Simulation summary

FeO<sub>6</sub>RuSr [No. 149]
functional: AM05
remark: doubtful: it includes the strain energy of another functional's geometry
mixing energy relative to SrRu<sub>2</sub>O<sub>6</sub> and SrFe<sub>2</sub>O<sub>6</sub> in the P-31m structure: 26.11 meV atom⁻¹